tetragonal AlAs2Nb5 in I4/mcm
functional: r²SCAN
real permittivity ε′ at 633 nm: 1.2
imaginary dielectric function ε_2(633 nm): 26

rhombohedral As2EuO8Sr2 in R-3m
functional: r²SCAN
real permittivity ε′ at 633 nm: 3.5
imaginary dielectric function ε_2(633 nm): 0.32

tetragonal B2Ca2Rh5Ti in P4/mbm
functional: r²SCAN
real permittivity ε′ at 633 nm: 6.2
imaginary dielectric function ε_2(633 nm): 16

orthorhombic HfTiW in Imma
functional: r²SCAN
real permittivity ε′ at 633 nm: 7.6
imaginary dielectric function ε_2(633 nm): 23

orthorhombic SbTe2Y3 in Immm
functional: r2SCAN+rVV10
real permittivity ε′ at 633 nm: 3.7
imaginary dielectric function ε_2(633 nm): 3.4

MnP-type PdSi in Pnma
functional: r²SCAN
real permittivity ε′ at 633 nm: 6.6
imaginary dielectric function ε_2(633 nm): 18

Pb2Bi2Te5 in P-3m1
functional: r2SCAN+rVV10
real permittivity ε′ at 633 nm: 15
imaginary dielectric function ε_2(633 nm): 34

trigonal AuLaSb in P3m1
functional: r2SCAN+rVV10
real permittivity ε′ at 633 nm: 5.3
imaginary dielectric function ε_2(633 nm): 18

CaSc2Zn3 in P4/mmm
functional: r²SCAN
real permittivity ε′ at 633 nm: -0.92
imaginary dielectric function ε_2(633 nm): 12

rhombohedral Co3RhZr4 in R-3m
functional: r²SCAN
real permittivity ε′ at 633 nm: 4.2
imaginary dielectric function ε_2(633 nm): 18

hexagonal MgSb2Sc6 in P-62m
functional: r²SCAN
real permittivity ε′ at 633 nm: 0.53
imaginary dielectric function ε_2(633 nm): 12

hexagonal CSi3Y5 in P63/mcm
functional: r²SCAN
real permittivity ε′ at 633 nm: 6.9
imaginary dielectric function ε_2(633 nm): 13

monoclinic Ca3In7Ni4 in C2/m
functional: r²SCAN
real permittivity ε′ at 633 nm: -8.7
imaginary dielectric function ε_2(633 nm): 18

Sc4Mg3Hf in P4/mmm
functional: r²SCAN
real permittivity ε′ at 633 nm: -6.0
imaginary dielectric function ε_2(633 nm): 15

orthorhombic LaRhSi2 in Cmcm
functional: r²SCAN
real permittivity ε′ at 633 nm: 0.96
imaginary dielectric function ε_2(633 nm): 15

hexagonal Bi2GaLa in P6/mmm
functional: r2SCAN+rVV10
real permittivity ε′ at 633 nm: -2.1
imaginary dielectric function ε_2(633 nm): 17

monoclinic Ca3Pt3Si in C2/m
functional: r²SCAN
real permittivity ε′ at 633 nm: -2.8
imaginary dielectric function ε_2(633 nm): 13

tetragonal La4SrTe5 in I4/mmm
functional: r2SCAN+rVV10
real permittivity ε′ at 633 nm: 0.69
imaginary dielectric function ε_2(633 nm): 3.6

monoclinic OsRhTe2Th4 in P2/m
functional: r2SCAN+rVV10
real permittivity ε′ at 633 nm: 6.9
imaginary dielectric function ε_2(633 nm): 14

rhombohedral CeN2Pr in R-3m
functional: r²SCAN
real permittivity ε′ at 633 nm: 1.9
imaginary dielectric function ε_2(633 nm): 9.9

tetragonal Al7AuSr2 in P-4m2
functional: r²SCAN
real permittivity ε′ at 633 nm: 2.8
imaginary dielectric function ε_2(633 nm): 29

tetragonal Ag3Pt in P4/mmm
functional: r²SCAN
real permittivity ε′ at 633 nm: -11
imaginary dielectric function ε_2(633 nm): 14

tetragonal Ag9Al2Zn in P4/mmm
functional: r²SCAN
real permittivity ε′ at 633 nm: -15
imaginary dielectric function ε_2(633 nm): 11

triclinic Ge4P4Rh in P1
functional: r²SCAN
real permittivity ε′ at 633 nm: 15
imaginary dielectric function ε_2(633 nm): 4.3

tetragonal BRh2RuY in P4/mmm
functional: r²SCAN
real permittivity ε′ at 633 nm: 11
imaginary dielectric function ε_2(633 nm): 18

tetragonal Fe2Ge2Ho in I4/mmm
functional: r²SCAN
real permittivity ε′ at 633 nm: -0.84
imaginary dielectric function ε_2(633 nm): 16

tetragonal Co2IrNb2 in P4/mbm
functional: r²SCAN
real permittivity ε′ at 633 nm: 9.2
imaginary dielectric function ε_2(633 nm): 28

monoclinic Ge4Hf3Sc in Pm
functional: r²SCAN
real permittivity ε′ at 633 nm: 3.1
imaginary dielectric function ε_2(633 nm): 20

Sc4Zn2GaAl in R-3m
functional: r²SCAN
real permittivity ε′ at 633 nm: -0.29
imaginary dielectric function ε_2(633 nm): 26

Hf2CuGa3 in R-3m
functional: r²SCAN
real permittivity ε′ at 633 nm: 3.4
imaginary dielectric function ε_2(633 nm): 19

monoclinic In2LaPd8 in C2/m
functional: r²SCAN
real permittivity ε′ at 633 nm: -2.3
imaginary dielectric function ε_2(633 nm): 19

cubic MoTiZn4 in F-43m
functional: r²SCAN
real permittivity ε′ at 633 nm: 2.0
imaginary dielectric function ε_2(633 nm): 26